| Formula | Symmetry | Theory | Result |
|---|---|---|---|
| SrFeSiO4 | Cc | r2SCAN+U | density 3.94 g/cm^3; energy relative to the most stable decomposition products 40 meV/atom |
| Cu2MnS2 | P-3m1 | r2SCAN+rVV10 | density 5.40 g/cm^3; crystal binding energy relative to isolated atoms 4.10 eV atom⁻¹ |